DFT results

According to r²SCAN, LaPdIn4 (Cmcm) has a density of 8.08 g/cc, a ΔE vs. competing phases of -14 meV atom⁻¹, a cohesive energy (E_coh) of 3.57 eV/atom and a total density of states (TDOS) at E_F of 0.32 per eV per atom.
At the r²SCAN+rVV10 level, LaScGa (P4/nmm) shows a density of 5.32 g/cc, a ΔE vs. competing phases of -8 meV atom⁻¹, a cohesive energy (E_coh) of 4.37 eV/atom and a total density of states (TDOS) at E_F of 0.37 per eV per atom.
At the r²SCAN level, NiWO4 (P2/c) shows a density of 8.00 g/cc and a ΔE vs. competing phases of -60 meV atom⁻¹.
According to r²SCAN, K3Cu2Br6 (I4/mmm) has a density of 3.66 g/cc, a ΔE vs. competing phases of 20 meV atom⁻¹, a cohesive energy (E_coh) of 2.93 eV/atom and a total density of states (TDOS) at E_F of 0.17 per eV per atom.
In the lab, Zr2Ni3 (amorphous) shows a density of 7.81 g/cm³. According to r²SCAN, Zr2Ni3 (Cmcm) has a density of 7.91 g/cc, a ΔE vs. competing phases of 92 meV atom⁻¹, a cohesive energy (E_coh) of 5.43 eV/atom and a total density of states (TDOS) at E_F of 0.55 per eV per atom.
According to r²SCAN, Ca2Pt2Sb (Immm) has a density of 8.77 g/cc, a ΔE vs. competing phases of 15 meV atom⁻¹, a cohesive energy (E_coh) of 4.69 eV/atom and a total density of states (TDOS) at E_F of 0.16 per eV per atom.
At the r²SCAN level, Sn4GeTe4Se (R3m) shows a density of 6.11 g/cc, a ΔE vs. competing phases of 28 meV atom⁻¹ and a cohesive energy (E_coh) of 3.07 eV/atom.
According to r²SCAN, CrP4 (C2/c) has a density of 3.75 g/cc, a cohesive energy (E_coh) of 3.72 eV/atom and a total density of states (TDOS) at E_F of 0.18 per eV per atom.
According to r²SCAN, AgCuZnGeTe4 (I-4) has a density of 5.91 g/cc, a ΔE vs. competing phases of 3 meV atom⁻¹ and a cohesive energy (E_coh) of 2.88 eV/atom.
In experiments on CaWO4 (I41/a), the density is 6.115 g/cm³ (scheelite, single crystal, calculated from unit cell). At the r²SCAN level, CaWO4 (I41/a) shows a density of 6.13 g/cc, a ΔE vs. competing phases of -135 meV atom⁻¹ and a cohesive energy (E_coh) of 6.44 eV/atom.
At the HSE level, Sr7NiRh8Te8O48 (P1) shows a density of 5.44 g/cc and a ΔE vs. competing phases of 5 meV atom⁻¹.
At the r²SCAN+rVV10 level, YAlC (Cmcm) shows a density of 4.35 g/cc, a ΔE vs. competing phases of 5 meV atom⁻¹, a cohesive energy (E_coh) of 5.80 eV/atom and a total density of states (TDOS) at E_F of 0.12 per eV per atom.
According to HSE, MgCo16Ge7O32 (Cm) has a density of 5.70 g/cc and a ΔE vs. competing phases of 36 meV atom⁻¹.
In experiments on Bi2S3 (Pnma), the density is 6.78 g/cm³ (bismuthinite) and the cohesive energy is 1393.7 kJ/mol (298.15 K, enthalpy of atomisation at 298 K). According to r²SCAN+rVV10, bismuthinite (Bi2S3) has a density of 6.81 g/cc, a ΔE vs. competing phases of -83 meV atom⁻¹ and a cohesive energy (E_coh) of 3.32 eV/atom.
According to r²SCAN, Pr12Ni6In (Im-3) has a density of 6.89 g/cc, a ΔE vs. competing phases of -11 meV atom⁻¹ and a total density of states (TDOS) at E_F of 0.85 per eV per atom.
According to r²SCAN, SrMgGa4 (P-6m2) has a density of 5.12 g/cc, a cohesive energy (E_coh) of 2.85 eV/atom and a total density of states (TDOS) at E_F of 0.253 per eV per atom.